Calculated properties

compound  space group  case  theory  remark  result
SnGeOF2  C2/m  -  r²SCAN+rVV10  -  rms displacement along one axis at 0 K (Sn) 0.043 Å; rms displacement along one axis at 0 K (Ge) 0.046 Å; rms displacement along one axis at 0 K (O) 0.063 Å; rms displacement along one axis at 0 K (F) 0.075 Å
Ba2InO3Cl  P4/nmm  -  DFT-r2SCAN  -  rms displacement at 298 K (Ba, c) 0.087 Å; rms displacement at 298 K (Ba, perpendicular to c) 0.095 Å; rms displacement at 298 K (In, c) 0.081 Å; rms displacement at 298 K (In, perpendicular to c) 0.068 Å; rms displacement at 298 K (O, c) 0.113 Å; rms displacement at 298 K (O, perpendicular to c) 0.117 Å
CaRh₂Si₂ (calcium rhodium silicide)  I4/mmm  holes in the valence band  HSE06 + spin-orbit coupling  -  highest power factor over relaxation time (300 K) 0.032 ×10¹⁰ W/(m K² s); highest power factor over relaxation time (600 K) 0.14 ×10¹⁰ W/(m K² s); highest power factor over relaxation time (900 K) 0.33 ×10¹⁰ W/(m K² s)
intermetallic YMgIn  P6̄2m  -  DFT-r2SCAN  without LO-TO splitting  top optical phonon 277 cm-1
AgCd₂GaSe₄ (silver cadmium gallium selenide)  Pm  holes in the valence band  r²SCAN + spin-orbit coupling  The undoped crystal's own electrons and holes change the coefficient by 10 μV/K or more up to 10²⁰ per cm³ at 300 K, up to 10²⁰ at 600 K and up to 10²⁰ at 900 K, and the second set's often at heavier doping and lower temperature too. Those values, of which some even have their sign reversed, hang on the gap, and on giving electrons and holes the same relaxation time. r2SCAN usually makes a gap too narrow. HSE06 gives these bands a gap of 0.02 eV  highest power factor over relaxation time (300 K) 11 ×10¹⁰ W/(m K² s); highest power factor over relaxation time (600 K) 16 ×10¹⁰ W/(m K² s); highest power factor over relaxation time (900 K) 16 ×10¹⁰ W/(m K² s)
Mn4Ta2O9  P-3c1  at 300 K  r²SCAN+U  -  frequency below which heat is carried (50%) 56 cm-1; frequency below which heat is carried (90%) 152 cm-1
CuNbO₃ (copper niobium oxide)  P2₁/c  conduction electrons  r²SCAN + spin-orbit coupling  The undoped crystal's own electrons and holes change the coefficient by 10 μV/K or more up to 10¹⁸ per cm³ at 600 K and up to 10¹⁹ at 900 K, and the second set's often at heavier doping and lower temperature too. Those values hang on the gap, and on giving electrons and holes the same relaxation time. r2SCAN usually makes a gap too narrow. HSE06 gives these bands a gap of 1.80 eV  highest power factor over relaxation time (with a coefficient of at least 100 microvolt per K, 300 K) 13 ×10¹⁰ W/(m K² s)
SrLa₂ZrO₆ (strontium lanthanum zirconium oxide)  R3  -  DFT-r2SCAN  -  largest Pockels coefficient 3.90 pm/V; largest n3r 32.9 pm/V; largest n3r over the permittivity along the field 1.70 pm/V
DyAlO₃ (dysprosium aluminum oxide)  Pnma  -  DFT-r2SCAN  -  mean on site force constant (Dy) 252 N/m; mean on site force constant (Al) 326 N/m; mean on site force constant (O) 235 N/m
Ce₃MgAlS₇ (cerium magnesium aluminum sulfide)  P6₃  T/K = 600  DFT-r2SCAN  -  lattice thermal conductivity within one 100 nm grain (a) 0.76 W/(m K); lattice thermal conductivity within one 100 nm grain (b) 0.76 W/(m K); lattice thermal conductivity within one 100 nm grain (c) 1.2 W/(m K)
Ba₂ZrTiN₄ (barium zirconium titanium nitride)  P4mm  -  DFT-r2SCAN  signs depend on the cell's orientation  Pockels coefficient (r51) 2.65 pm/V; Pockels coefficient (r13) 2.27 pm/V; Pockels coefficient (r33) 1.80 pm/V
HgZnS₂ (mercury zinc sulfide)  Pna2₁  -  DFT-r2SCAN  signs depend on the cell's orientation  piezoelectric stress coefficient (e15) 0.25 C/m²; piezoelectric stress coefficient (e24) 0.24 C/m²; piezoelectric stress coefficient (e31) 0.29 C/m²; piezoelectric stress coefficient (e32) 0.33 C/m²; piezoelectric stress coefficient (e33) -0.45 C/m²